First-principles data

surface-bound SiClF on (10-11)-oriented hexagonal MoSi₂ with silicon termination
functional: RPBE//rev-vdW-DF2
remark: the same calculation in rev-vdW-DF2 missed its lab check; some starts fell apart, so it may be short-lived
ΔEf [HF(g)/SiH₄(g)/HCl(g)/H₂(g) reference]: -2.13 eV

Si [Fd-3m], Si-site N impurity at the 90-degree Shockley partial dislocation, Burgers vector 1/6⟨112⟩, line along ⟨110⟩, glide plane (111), core structure: glide set, with the double-period reconstruction, one defect per 15.4 Å of line
functional: r2SCAN meta-GGA
remark: this method missed its lab check
binding energy to the dislocation in charge state 0 (positive = attractive): 1.23 eV
binding energy to the dislocation in charge state +1 (positive = attractive): 1.21 eV
binding energy to the dislocation in charge state -1 (positive = attractive): 1.44 eV

2H-WSe₂, substitutional Br impurity at the Se site (Br(Se))
functional: r2SCAN+rVV10
remark: this charge state isn't settled
distance between Br and its nearest neighbor W in the 0 charge state: 2.62 angstrom
off-center distance of the Br dopant, charge state 0: 0.12 angstrom

cyclo[C(CCH)CHCHCHCHCH] adsorbed on Mo(110) precovered with 10.7 O per nm², surface cell area 1.12 nm²
functional: RPBE//rev-vdW-DF2
remark: the same calculation in rev-vdW-DF2 missed its lab check on clean surfaces; the layer rearranges into a higher form than its reference, and a lower one may exist; the layer has a lower arrangement that the search missed
E_ads (negative if bound): -1.83 eV
shift in adsorption energy vs. the clean surface (positive if weaker): 1.68 eV

CuAu-ordered GaAlAs₂, substitutional Rh impurity at the Ga site (Rh(Ga)), alloy with ordered site occupancies
functional: r2SCAN with HSE06 band edges
remark: a charge may not be stable
most positive stable charge: 2 e
lower end of the stable charge-state range: -2 e

free-standing h-BN monolayer with an W adatom
functional: HSE06 hybrid DFT
remark: the conduction band edge is a weakly bound state; such values missed their lab check
(+1/0) charge transition level below the CBM: 3.98 eV
(0/−1) charge transition level below the CBM: 0.60 eV

reaction Ta(N(CH3)2)(NH2)* + H* → Ta(NH2)* + HN(CH3)2* on N-terminated ε-TaN(10-11)
functional: RPBE//rev-vdW-DF2
remark: this method puts whole depositions too far uphill
reaction energy for separately adsorbed reactants and products: 0.87 eV

amorphous In-Ga mixed oxide with a molar In-to-Ga ratio of 1:1, In atom (with a share of the trapped electrons; neighbours O at 2.15 and 2.26 Å; nearest metal Ga at 2.87 Å; 3.63 Å from the defect) at an O vacancy holding one H (charge -1; as H on metal; the missing O was bonded to 3 In; nearest metals In at 1.6 Å, In at 2.1 Å, Ga at 3.1 Å, In at 3.5 Å and In at 3.6 Å)
functional: r2SCAN meta-GGA
remark: not checked against measurements; a learned potential made the glass; it may ionize in a larger cell; metals trap two of the electrons, and in HSE06 such forms are almost never as stable as charge +1; without the cell's charged background, about 0.2 eV higher per unit of positive charge; with the core hole its sign may differ
initial-state chemical shift of the In 1s binding energy from its mean in the defect-free film: -0.10 eV
In 1s binding energy shift in the initial-state approximation, relative to the same atom without the defect: -0.35 eV